First-principles data

When the reaction of adsorbed MoCl5 with adsorbed Zn to give adsorbed MoCl4 and adsorbed ZnCl on Mo(110) pre-covered with 14.3 Zn atoms per nm² (1.12 nm² cell) is calculated with r2SCAN+rVV10//rev-vdW-DF2 (remark: the same calculation in rev-vdW-DF2 missed its lab check on clean surfaces' barriers; close to its periodic image, so may depend on the cell's size; the path may rise further; only an estimate, as no saddle converged), the barrier height from the separately adsorbed reactants is 0.31 eV. We ran r2SCAN+rVV10//rev-vdW-DF2 on the reaction Ru(PhEt)(chd)* + O* → Ru(cyclo[C(CH2CH2)CHCHCHCHCH])(chd)* + OH* on Ru(10-15) precovered with 5.9 O per nm² (1.69 nm² cell, PhEt: ethylbenzene, chd: 1,3-cyclohexadiene) (remark: the same calculation in rev-vdW-DF2 missed its lab check on clean surfaces' barriers; a bond is so stretched that an adsorbate may be little more than its pieces; the layer rearranges into a higher form than its reference, and a lower one may exist; the barrier may be far too high, as the path may not begin at the reactant's lowest pose; the search may have missed a lower arrangement of the layer) and found that its barrier height from the separately adsorbed reactants is 2.33 eV. When Ir(acac)(ads) + H(ads) → Ir(ads) + Hacac(ads) on Ir(211) (Hacac: acetylacetone (enol), acac: acetylacetonate) is calculated with RPBE//rev-vdW-DF2 (remark: the saddle is only one stage's, and another may be higher; DFT didn't follow the whole path), the barrier height from the separately adsorbed reactants is 1.54 eV. When the surface reaction CH3CH* + O* ⟶ CH3C* + OH* on the Rh(100) slab is calculated with optB88-vdW//rev-vdW-DF2 (remark: the same calculation in rev-vdW-DF2 missed its lab check), the barrier height from the separately adsorbed reactants is 0.59 eV.